DFT results

LAK on r2SCAN geometries gives cubic SrTiO3 (Pm-3m) doped with Sb on 3.7% of the Ti sites (6.2×10²⁰ cm⁻³) (periodic array of neutral dopants, at the undoped r2SCAN lattice, no spin-orbit coupling) (remark: not checked against measurements; forms that distort the whole host were lower) a height of the Fermi level above the conduction band bottom in the undoped crystal with the same free-electron density and a uniform neutralising background of 0.109 eV.